Task: estimate the HISS result for oxygen vacancy with incorporated nitrogen near the interface between amorphous Al₂O₃ and the amorphous InGaZnO₄ beneath it (6.6 Å into the amorphous InGaZnO4 from interface 2) (remark: one site in one model; a metastable level in HSE06; includes a wider rearrangement of the stack; an unsure charge correction; its depth differs with its charge; the same calculation in HSE06 missed its lab check).
Answer: +2/+1 CTL referenced to the VBM of amorphous InGaZnO₄ 2.22 eV

Q: What does TASK give for an O vacancy with 2 N in place of 2 O beside it near the interface of amorphous SiO2 on amorphous InGaZnO4 (3.3 Å into the amorphous InGaZnO4 from interface 1) (remark: one site in one model; a metastable level in HSE06; the glass itself may hold the carrier; includes a wider rearrangement of the stack; an unsure charge correction; the same calculation in HSE06 missed its lab check)?
A: The +5/+4 CTL referenced to the VBM of amorphous InGaZnO₄ is 0.78 eV.

Q: What does HISS give for In on Hf's site near the interface of amorphous HfO2 on amorphous InGaZnO4 (2.1 Å into the amorphous HfO2 from interface 1, at a site bonded to 7 O) (remark: one site in one model; involves a charge at which the stack's own anions bond to each other; the same calculation in HSE06 missed its lab check)?
A: The +1/-1 CTL referenced to the VBM of amorphous InGaZnO₄ is 2.15 eV.